Computed values

HSE06 run on interstitially incorporated H close to where the SiO2 film meets the Si(001) substrate in model 2, within amorphous SiO2, 5.3 Å off interface 1, attached to 1 O in charge state q = +1, to 1 Si in charge state q = -1 (remark: one site in one model; shallow levels aren't counted; its depth differs with its charge) finished: ground-state charge state in the p-type limit (E_F at the Si VBM) = 1 e, stable charge state with the Fermi level at the conduction band minimum of Si = -1 e
HSE06 run on a Si dangling bond (backed by three Si) near the interface of Al-doped HfO2/SiO2 on Si(001), 0.7 Å into the Si from interface 1, the upper (001) face of Si against SiO2 (remark: one site in one model; shallow levels aren't counted) finished: ground-state charge state in the p-type limit (E_F at the Si VBM) = 1 e, stable charge state with the Fermi level at the conduction band minimum of Si = -1 e